{"compound": "C (carbon)", "system": "free-standing 2D crystal", "method": "PBE+D3", "E_vac − EF [eV]": 4.3}
{"compound": "(11-20)-oriented TaPbSe2 surface", "space_group": "P-6m2, hexagonal", "system": "8.5 Å slab", "method": "AM05", "remark": "doubtful: it includes the strain energy of another functional's geometry", "E_surf [J m-2]": 0.9}